{"compound": "In₃N₇Sc₄", "space_group": "#12", "method": "SevenNet-l3i5 (machine-learned potential)", "incompressibility [GPa]": 187}
{"compound": "B₂N₃Sb", "space_group": "#36", "method": "GGA-PBEsol", "theoretical density [g/cm³]": 5.436, "mean distance to the closest neighbouring atom [Å]": 1.639, "lattice constant a [Å]": 2.674, "unit-cell parameter b [Å]": 20.05, "unit-cell edge length c [Å]": 4.225, "average of the 4 shortest interatomic distances from the Sb site [Å]": 2.310}
{"compound": "YCl3", "space_group": "P63/m", "system": "at 3 GPa", "method": "vdW-DF-C09", "remark": "doubtful", "direction-averaged hole mass mh (harmonic mean) [m0]": 2.109}
{"compound": "Sc4GaN5", "space_group": "C2/m", "method": "GGA-PBE", "formation energy [eV/atom]": -1.50}